We ran RPBE on rescaled rev-vdW-DF2 geometries on subsurface interstitial O under the Pt(111) surface (the most weakly bound atom of an adsorbed layer of 10.6 O atoms/nm² (5 per cell), with the others left on the surface, most stable site 2.15 to 4.3 Å deep) (remark: the same calculation in rev-vdW-DF2 missed its lab check on pure metals; the layer reconstructs the surface, and other reconstructions may be lower; a whole plane shifted sideways, so it may depend on the slab's size; metastable, as a structure with a displaced host atom lies lower) and found that its E_rel with respect to O_ads is 1.71 eV.

When H interstitial in an amorphous Sn-Zn mixed oxide (Sn:Zn = 1:1 by moles of metal) is calculated with HISS (remark: a learned potential made the glass; not checked against measurements), the intersite standard deviation of the (+1/-1) level position (hydride centres only in the -1 state) is 0.19 eV.